DFT results

At the r2SCAN level, half-Heusler NbCoSb (F-43m) shows a bulk modulus B of 168 GPa. According to r2SCAN+U, RbK2NpCl6 (#14) has an energy above the convex hull of 38 meV atom⁻¹ and a D_calc of 3.03 g/cm³. According to HSE06, Sc2Si9B36C (#8) has a calculated VBM–CBM gap of 1.4 eV. At the r2SCAN level, Cu2TeS3 (#9) shows a CBM effective mass of 0.69 mₑ.